Calculated properties

a single Ru adatom on Cu-substituted Mo(110) (Cu in 1/4 of the top layer) was studied in transition-state theory on RPBE with r²SCAN+rVV10's prefactor (remark: not checked against measurements; the added element's arrangement is assumed), where its rate per path of hopping in the easiest direction (25 °C) equals 1.2e-05 s⁻¹, its rate per path of hopping in the easiest direction (100 °C) equals 0.033 s⁻¹, its rate per path of hopping in the easiest direction (250 °C) equals 290 s⁻¹ and its rate per path of hopping in the easiest direction (400 °C) equals 43000 s⁻¹.
Within transition-state theory on RPBE with rev-vdW-DF2's prefactor, a single Pt adatom on the adsorbate-free Ti-terminated TiN(111) face (remark: the same calculation in r2SCAN+rVV10 missed its lab check on barriers; the program warned about an electronic state; the slab's magnetism may be an artefact) is found to have a rate per path of hopping in the easiest direction (25 °C) of 1.6e+08 s⁻¹, a rate per path of hopping in the easiest direction (100 °C) of 9.8e+08 s⁻¹, a rate per path of hopping in the easiest direction (250 °C) of 7.9e+09 s⁻¹ and a rate per path of hopping in the easiest direction (400 °C) of 2.5e+10 s⁻¹.
Within transition-state theory on r²SCAN+rVV10 with PBEsol's prefactor, a single Cu adatom on one layer of pseudomorphic Cu on Rh(111) (remark: not checked against measurements; the slab's magnetism may be an artefact; the added element's arrangement is assumed; only a scale, as the barrier is under 3 kT) is found to have a rate per path of hopping in the easiest direction (100 °C) of 1.9e+11 s⁻¹, a rate per path of hopping in the easiest direction (250 °C) of 3.9e+11 s⁻¹ and a rate per path of hopping in the easiest direction (400 °C) of 5.7e+11 s⁻¹.
Mo/TiC(100) (single adatom, bare surface) was studied in transition-state theory on RPBE with r²SCAN+rVV10's prefactor (remark: the same calculation in r2SCAN+rVV10 missed its lab check on barriers), where its rate per path of hopping in the easiest direction (25 °C) equals 9e-06 s⁻¹, its rate per path of hopping in the easiest direction (100 °C) equals 0.038 s⁻¹, its rate per path of hopping in the easiest direction (250 °C) equals 520 s⁻¹ and its rate per path of hopping in the easiest direction (400 °C) equals 100000 s⁻¹.
a single Ru adatom on Sn-substituted Ta(110) (Sn in 1/4 of the top layer) was studied in transition-state theory on PBEsol with r²SCAN+rVV10's prefactor (remark: not checked against measurements; probably depends on the cell's size; the added element's arrangement is assumed), where its rate per path of hopping in the easiest direction (25 °C) equals 3e-15 s⁻¹, its rate per path of hopping in the easiest direction (100 °C) equals 7.7e-10 s⁻¹, its rate per path of hopping in the easiest direction (250 °C) equals 0.0011 s⁻¹ and its rate per path of hopping in the easiest direction (400 °C) equals 2.9 s⁻¹.
a Pd monomer on W(211) was studied in transition-state theory on PBEsol (remark: the same calculation in r2SCAN+rVV10 missed its lab check on barriers; the search for paths was incomplete), where its rate per path of hopping in the easiest direction (25 °C) equals 2.5e+06 s⁻¹, its rate per path of hopping in the easiest direction (100 °C) equals 3.6e+07 s⁻¹, its rate per path of hopping in the easiest direction (250 °C) equals 7.4e+08 s⁻¹ and its rate per path of hopping in the easiest direction (400 °C) equals 4e+09 s⁻¹.
a single Co adatom on Ru(0001) under 3% of biaxial compression was studied in transition-state theory on r²SCAN+rVV10 (remark: not checked against measurements), where its rate per path of hopping in the easiest direction (25 °C) equals 7.3e+09 s⁻¹, its rate per path of hopping in the easiest direction (100 °C) equals 2.3e+10 s⁻¹ and its rate per path of hopping in the easiest direction (250 °C) equals 8.8e+10 s⁻¹.
a single adsorbed chromium atom on bare (0001)-oriented theta-TaN terminated by its tantalum plane was studied in transition-state theory on RPBE with rev-vdW-DF2's prefactor (remark: the same calculation in r2SCAN+rVV10 missed its lab check on barriers; only a scale, as the barrier is under 3 kT), where its rate per path of hopping in the easiest direction (250 °C) equals 2.1e+11 s⁻¹ and its rate per path of hopping in the easiest direction (400 °C) equals 3.5e+11 s⁻¹.
a single F adatom on Cu(111) was studied in transition-state theory on r²SCAN+rVV10 (remark: this method missed its lab check on barriers; only a scale, as the barrier is under 3 kT), where its rate per path of hopping in the easiest direction (250 °C) equals 2.7e+11 s⁻¹ and its rate per path of hopping in the easiest direction (400 °C) equals 4.8e+11 s⁻¹.
Within transition-state theory on PBEsol with r²SCAN+rVV10's prefactor, an isolated Ir adatom on Ir(111) with 0.25 ML of Al substituted into the surface layer (remark: not checked against measurements; the added element's arrangement is assumed) is found to have a rate per path of hopping in the easiest direction (25 °C) of 1.6e+06 s⁻¹, a rate per path of hopping in the easiest direction (100 °C) of 2.8e+07 s⁻¹, a rate per path of hopping in the easiest direction (250 °C) of 7.4e+08 s⁻¹ and a rate per path of hopping in the easiest direction (400 °C) of 4.5e+09 s⁻¹.
Within transition-state theory on r²SCAN+rVV10, a Ru monomer on Os(0001) (remark: this method missed its lab check on barriers; functionals disagree on its spin) is found to have a rate per path of hopping in the easiest direction (25 °C) of 22000 s⁻¹, a rate per path of hopping in the easiest direction (100 °C) of 950000 s⁻¹, a rate per path of hopping in the easiest direction (250 °C) of 7e+07 s⁻¹ and a rate per path of hopping in the easiest direction (400 °C) of 7.5e+08 s⁻¹.
a single Au adatom on 1L-MoS₂ was studied in transition-state theory on rev-vdW-DF2 (remark: the same calculation in r2SCAN+rVV10 missed its lab check on barriers; the prefactor is assumed, and may be tenfold off; only a scale, as the barrier is under 3 kT), where its rate per path of hopping in the easiest direction (25 °C) equals 1e+12 s⁻¹, its rate per path of hopping in the easiest direction (100 °C) equals 1.8e+12 s⁻¹, its rate per path of hopping in the easiest direction (250 °C) equals 3.8e+12 s⁻¹ and its rate per path of hopping in the easiest direction (400 °C) equals 6.2e+12 s⁻¹.